According to HSE03, Co₈Cu₂Ni in C2/m, no. 12 has a theoretical band gap of 0.00 eV.

According to r²SCAN, a Cl substitutional on F in ordered Ba₀.₅Sr₀.₅AgTeF in P4mm, no. 99 (1 out of 8) has a substitution energy of 2.65 eV.